Simulation summary

A surface Co atom (bonded to 9 Co, and to Cl of the adsorbate; 0.1 Å above the adsorbate-free surface's top heavy atom; one of 8 alike) beside the adsorbed product of the step TaCl5 → TaCl4* + Cl* on clean Co(0001) surface (1.19 nm⁻² coverage) was studied in RPBE ΔSCF on r2SCAN+rVV10 geometries (remark: its lab check passed, but had no case like this; the product may have lower forms; about the mean of a spin-split line), where its XPS chemical shift of Co 2p3/2 from the substrate component equals -0.22 eV.